DFT results

[r2SCAN ΔSCF on r2SCAN+rVV10 geometries] F-covered AlN(0001) (3 F per 4 topmost Al), surface Al atom (bonded to 3 N; 2.0 Å below the adsorbate-free surface's top heavy atom) beside intact adsorbed acetylacetone (enol), adsorption density 1.00 nm⁻² (remark: its lab check passed, but had no case like this; the slab has an unscreened polarization field; a bond of the surface opens): final-state (screening) part of the Al 2p3/2 shift (relative to the substrate's own line) = 0.20 eV